Task: estimate the r2SCAN with HSE06 band edges result for Y replacing Sr (Y_Sr) in cubic Sr(NO3)2 (strontium nitrate) (Pa-3) (assuming phase equilibrium with the bulk decomposition products).
Answer: formation energy in the +1 charge state with the Fermi level at the valence band maximum -0.30 eV, formation energy in the 0 charge state with the Fermi level at the valence band maximum 3.92 eV and formation energy in the -1 charge state with the Fermi level at the valence band maximum 8.76 eV